Calculated properties

Crystal, Case, Functional, Mean d(Sn–O_CO) [Å], Sn–O(H) bond length (avg.) [Å], d_avg(Sn–OH₂) [Å], Number of hydrogen bonds donated to outer-sphere water molecules, Number of hydrogen bonds donated to the solute by outer-shell water molecules
aqueous [Sn(C5H7O2)(OH)(H2O)], "seesaw, singlet, ligand bound by 2 carbonyl O; ligand, in any protonation state: acetylacetonate", B3LYP-D4/C-PCM with 12 explicit outer waters, 2.266, 2.092, 2.761, 3, 5